Simulation summary

ZrSnO4 (space group P212121) / LDA (remark: doubtful: it includes the strain energy of another functional's geometry) / mixing energy relative to ZrO₂ and SnO₂ in the Pbca structure 17.57 meV/atom